At the DFT-HSE06 level, Sc on Hf's site next to interstitial Cu in monoclinic HfO2 (P21/c) (charge +1, spin 1/2, about C1 symmetry, nucleus: O with 1 Cu at 1.91 Å and 3 Hf at 2.13 to 2.20 Å, 1.91 Å from the atom with the most spin) shows a smallest-magnitude principal value of the ¹⁷O hyperfine tensor of -15.8 MHz, a principal component of A(¹⁷O) with the second-largest magnitude of -16.0 MHz, an oxygen-17 hyperfine interaction tensor eigenvalue farthest from zero of -63.2 MHz and a core-polarization contribution to the ¹⁷O isotropic hyperfine coupling constant of 12.5 MHz.